Q: What does r2SCAN with HSE06 band edges give for the oxygen self-interstitial (O<sub>i</sub>) in Aurivillius-phase Bi<sub>2</sub>W<sub>2</sub>O<sub>9</sub> (#60) (under the most favorable growth conditions for the defect) (remark: further charges may be stable)?
A: The formation energy with Fermi level at valence band top (charge +4) is -0.02 eV, the formation energy with Fermi level at valence band top (charge +3) is 0.37 eV, the formation energy with Fermi level at valence band top (charge +2) is 0.87 eV, the formation energy with Fermi level at valence band top (charge +1) is 1.64 eV, the formation energy with Fermi level at valence band top (charge 0) is 2.77 eV and the formation energy with Fermi level at valence band top (charge -1) is 4.90 eV.

Q: What does r2SCAN with HSE06 band edges give for C on O's site in LiPrO2 (P21/c) (site 4e at 0.41 0.24 0.98, in the growth that favours it most) (remark: further charges may be stable)?
A: The formation energy with Fermi level at valence band top (charge -2) is 9.69 eV.

Q: What does r2SCAN with HSE06 band edges give for iron substituting for zinc (FeZn) in cubic Be3 Se4 Zn1 (#215) (under the most favorable growth conditions for the defect) (remark: further charges may be stable)?
A: The formation energy with Fermi level at valence band top (charge +1) is -0.38 eV, the formation energy with Fermi level at valence band top (charge 0) is 0.45 eV, the formation energy with Fermi level at valence band top (charge -1) is 3.04 eV and the formation energy with Fermi level at valence band top (charge -2) is 7.40 eV.

Q: What does r2SCAN with HSE06 band edges give for boron substituting for gallium (BGa) in half-Heusler TaPtGa (under the most favorable growth conditions for the defect)?
A: The formation energy with Fermi level at valence band top (charge 0) is 3.03 eV.

Q: What does r2SCAN with HSE06 band edges give for chlorine substituting for sulfur (ClS) in orthorhombic S2 Sc2 Se1 (#71) (under the most favorable growth conditions for the defect)?
A: The formation energy with Fermi level at valence band top (charge +1) is -1.29 eV and the formation energy with Fermi level at valence band top (charge 0) is 0.81 eV.

Task: estimate the r2SCAN with HSE06 band edges result for a vacancy on the magnesium sublattice (VMg) in trigonal Mg2 O4 Si1 (#164) (Wyckoff position 3f (0.5, 0, 0.5), growth conditions most favorable for the defect).
Answer: formation energy with Fermi level at valence band top (charge +2) 3.94 eV, formation energy with Fermi level at valence band top (charge -1) 5.32 eV and formation energy with Fermi level at valence band top (charge -2) 8.17 eV

Task: estimate the r2SCAN with HSE06 band edges result for copper on the barium site (CuBa) in orthorhombic Ba1 Cu1 S3 Sc1 (#63) (under the most favorable growth conditions for the defect).
Answer: formation energy with Fermi level at valence band top (charge 0) 0.89 eV and formation energy with Fermi level at valence band top (charge -1) 0.92 eV

Q: What does r2SCAN+rVV10 with HSE06 band edges give for interstitial S in Ge2SiS4 (P21/c) (in the growth that favours it most) (remark: further charges may be stable)?
A: The formation energy with Fermi level at valence band top (charge +2) is 0.56 eV, the formation energy with Fermi level at valence band top (charge +1) is 0.94 eV, the formation energy with Fermi level at valence band top (charge 0) is 1.16 eV and the formation energy with Fermi level at valence band top (charge -2) is 5.08 eV.

Task: estimate the r2SCAN+rVV10 with HSE06 band edges result for Li on Cd's site in AgCuCdSnSe4 (I-4) (in the growth that favours it most).
Answer: formation energy with Fermi level at valence band top (charge 0) 0.59 eV and formation energy with Fermi level at valence band top (charge -1) 0.62 eV

Task: estimate the r2SCAN with HSE06 band edges result for a vacancy on the oxygen sublattice (VO) in wolframite-type MgWO<sub>4</sub> (Wyckoff position 4g (0.28, 0.39, 0.06), chemical potential limit giving the lowest defect formation energy) (remark: further charges may be stable).
Answer: formation energy with Fermi level at valence band top (charge +2) -4.50 eV, formation energy with Fermi level at valence band top (charge +1) -1.38 eV and formation energy with Fermi level at valence band top (charge 0) 2.22 eV

Q: What does r2SCAN with HSE06 band edges give for magnesium on the zinc site (MgZn) in orthorhombic Mg1 O3 Zn2 (#44) (under the most favorable growth conditions for the defect)?
A: The formation energy with Fermi level at valence band top (charge 0) is 0.17 eV.

Q: What does r2SCAN+rVV10 with HSE06 band edges give for Cd vacancy in Mg2CdZnSe4 (I-42m) (in the growth that favours it most)?
A: The formation energy with Fermi level at valence band top (charge +2) is 1.29 eV, the formation energy with Fermi level at valence band top (charge 0) is 2.83 eV, the formation energy with Fermi level at valence band top (charge -1) is 3.11 eV and the formation energy with Fermi level at valence band top (charge -2) is 4.74 eV.

Q: What does r2SCAN with HSE06 band edges give for fluorine substituting for oxygen (FO) in orthorhombic Mg1 O4 Se1 (#62) (defect on 8d at 0.12, 0.05, 0.33, atomic chemical potentials from the phases the material would decompose to)?
A: The formation energy with Fermi level at valence band top (charge +1) is -0.77 eV, the formation energy with Fermi level at valence band top (charge 0) is 2.17 eV and the formation energy with Fermi level at valence band top (charge -1) is 4.81 eV.

Task: estimate the r2SCAN+rVV10 with HSE06 band edges result for V vacancy in Cu6NbVTe8 (P-42m) (in the growth that favours it most) (remark: further charges may be stable).
Answer: formation energy with Fermi level at valence band top (charge 0) 1.63 eV, formation energy with Fermi level at valence band top (charge -1) 2.30 eV and formation energy with Fermi level at valence band top (charge -2) 3.30 eV

Task: estimate the r2SCAN+rVV10 with HSE06 band edges result for lead substituting for bismuth (PbBi) in monoclinic Bi2 Se3 (#12) (4i site at (0.23, 0, 0.7), under the growth conditions most favorable for the defect).
Answer: formation energy with Fermi level at valence band top (charge +1) 0.85 eV and formation energy with Fermi level at valence band top (charge -1) 1.80 eV

Q: What does r2SCAN+rVV10 with HSE06 band edges give for praseodymium substituting for cadmium (PrCd) in tetragonal ordered Mg<sub>0.5</sub>Cd<sub>0.5</sub>Te (#115) (under the most favorable growth conditions for the defect) (remark: further charges may be stable)?
A: The formation energy with Fermi level at valence band top (charge +1) is 0.03 eV, the formation energy with Fermi level at valence band top (charge -1) is 4.51 eV, the formation energy with Fermi level at valence band top (charge -2) is 7.53 eV and the formation energy with Fermi level at valence band top (charge -3) is 10.09 eV.

Task: estimate the r2SCAN+rVV10 with HSE06 band edges result for chlorine substituting for sulfur (ClS) in 2H-WS<sub>2</sub> (under the most favorable growth conditions for the defect).
Answer: formation energy with Fermi level at valence band top (charge +1) 0.47 eV, formation energy with Fermi level at valence band top (charge 0) 1.59 eV and formation energy with Fermi level at valence band top (charge -1) 3.11 eV

Task: estimate the r2SCAN with HSE06 band edges result for nitrogen substituting for oxygen (NO) in hexagonal Ag1 Au1 In2 O4 (#187) (Wyckoff site 2h, x = 1/3, y = 2/3, z = 0.34, in equilibrium with the competing phases the host would decompose into) (remark: further charges may be stable).
Answer: formation energy with Fermi level at valence band top (charge -1) 5.00 eV

Q: What does r2SCAN with HSE06 band edges give for Ca vacancy in Ca4Si2O7F2 (P21/c) (site 4e at 0.33 0.14 0.92, in the growth that favours it most) (remark: further charges may be stable)?
A: The formation energy with Fermi level at valence band top (charge +2) is 4.65 eV, the formation energy with Fermi level at valence band top (charge -1) is 4.54 eV and the formation energy with Fermi level at valence band top (charge -2) is 6.95 eV.

Q: What does r2SCAN with HSE06 band edges give for a vacancy on the copper sublattice (VCu) in monoclinic Cd1 Cu2 S2 Se2 Sn1 (#5) (under the most favorable growth conditions for the defect)?
A: The formation energy with Fermi level at valence band top (charge 0) is 0.92 eV and the formation energy with Fermi level at valence band top (charge -1) is 0.96 eV.

Task: estimate the r2SCAN with HSE06 band edges result for a vacancy on the oxygen sublattice (VO) in orthorhombic Al2 Ca2 O9 Sn2 (#60) (Wyckoff position 8d at (0.01, 0.23, 0.93), chemical potential limit that minimizes the defect formation energy) (remark: further charges may be stable).
Answer: formation energy with Fermi level at valence band top (charge +2) -4.14 eV, formation energy with Fermi level at valence band top (charge +1) -0.93 eV and formation energy with Fermi level at valence band top (charge 0) 2.15 eV

Q: What does r2SCAN+rVV10 with HSE06 band edges give for zinc on the indium site (ZnIn) in monoclinic As3 Ge1 In1 Zn1 (#8) (under the most favorable growth conditions for the defect)?
A: The formation energy with Fermi level at valence band top (charge 0) is 0.17 eV and the formation energy with Fermi level at valence band top (charge -1) is 0.22 eV.

Task: estimate the r2SCAN with HSE06 band edges result for F on S's site in Na2Ba2UO2S4 (P-1) (site 2i at 0.32 0.66 0.82, in the growth that favours it most).
Answer: formation energy with Fermi level at valence band top (charge +1) -0.74 eV and formation energy with Fermi level at valence band top (charge 0) 0.57 eV

Q: What does r2SCAN with HSE06 band edges give for tellurium substituting for bismuth (TeBi) in half-Heusler HoPdBi (under the most favorable growth conditions for the defect)?
A: The formation energy with Fermi level at valence band top (charge +1) is 0.59 eV and the formation energy with Fermi level at valence band top (charge 0) is 0.73 eV.

Q: What does r2SCAN with HSE06 band edges give for Zn vacancy in HgZnS2 (Pmn21) (in the growth that favours it most)?
A: The formation energy with Fermi level at valence band top (charge +2) is 0.93 eV, the formation energy with Fermi level at valence band top (charge +1) is 1.38 eV, the formation energy with Fermi level at valence band top (charge 0) is 1.55 eV, the formation energy with Fermi level at valence band top (charge -1) is 2.66 eV and the formation energy with Fermi level at valence band top (charge -2) is 2.79 eV.

Task: estimate the r2SCAN+rVV10 with HSE06 band edges result for nitrogen substituting for sulfur (NS) in monoclinic Nb1 S4 (#15) (8f position, fractional coordinates 0.23, 0.31, 0.76, synthesis conditions most favouring the defect).
Answer: formation energy with Fermi level at valence band top (charge +1) 2.31 eV, formation energy with Fermi level at valence band top (charge 0) 2.54 eV and formation energy with Fermi level at valence band top (charge -1) 3.47 eV

Task: estimate the r2SCAN+rVV10 with HSE06 band edges result for F on Se's site in MgZnSe2 (P-4m2) (in the growth that favours it most).
Answer: formation energy with Fermi level at valence band top (charge +1) -0.32 eV and formation energy with Fermi level at valence band top (charge -1) 4.45 eV

Q: What does r2SCAN+rVV10 with HSE06 band edges give for a vacancy on the zinc sublattice (VZn) in tetragonal ordered Cd<sub>0.5</sub>Zn<sub>0.5</sub>Te (#122) (under the most favorable growth conditions for the defect)?
A: The formation energy with Fermi level at valence band top (charge +4) is 2.73 eV, the formation energy with Fermi level at valence band top (charge +3) is 2.21 eV, the formation energy with Fermi level at valence band top (charge +2) is 2.10 eV, the formation energy with Fermi level at valence band top (charge +1) is 1.92 eV, the formation energy with Fermi level at valence band top (charge 0) is 1.86 eV and the formation energy with Fermi level at valence band top (charge -1) is 2.12 eV.

Q: What does r2SCAN with HSE06 band edges give for a vacancy on the oxygen sublattice (VO) in trigonal B1 Br1 O3 Pb2 (#150) (under the most favorable growth conditions for the defect) (remark: further charges may be stable)?
A: The formation energy with Fermi level at valence band top (charge +2) is -2.01 eV, the formation energy with Fermi level at valence band top (charge +1) is 0.38 eV and the formation energy with Fermi level at valence band top (charge 0) is 2.50 eV.

Task: estimate the r2SCAN with HSE06 band edges result for carbon substituting for oxygen (CO) in beta-Ba<sub>2</sub>TiO<sub>4</sub> (Wyckoff site 4e at 0.14, 0.68, 0.64, growth conditions giving the lowest defect formation energy) (remark: further charges may be stable).
Answer: formation energy with Fermi level at valence band top (charge -2) 11.18 eV

Q: What does r2SCAN+rVV10 with HSE06 band edges give for Mo on S's site in 2H-MoS2 (P63/mmc) (in the growth that favours it most) (remark: The perfect crystal gains by a distortion that a defect or a carrier set off in another calculation, so it is probably unstable at 0 K, and these numbers are for the undistorted form)?
A: The formation energy with Fermi level at valence band top (charge +1) is 2.66 eV, the formation energy with Fermi level at valence band top (charge 0) is 3.16 eV and the formation energy with Fermi level at valence band top (charge -1) is 4.81 eV.

Task: estimate the r2SCAN+rVV10 with HSE06 band edges result for Er on Cu's site in Cu2Al2Te3Se (C2) (in the growth that favours it most) (remark: further charges may be stable).
Answer: formation energy with Fermi level at valence band top (charge +2) 1.69 eV, formation energy with Fermi level at valence band top (charge +1) 2.71 eV, formation energy with Fermi level at valence band top (charge 0) 3.72 eV, formation energy with Fermi level at valence band top (charge -1) 5.79 eV, formation energy with Fermi level at valence band top (charge -2) 7.69 eV and formation energy with Fermi level at valence band top (charge -3) 10.43 eV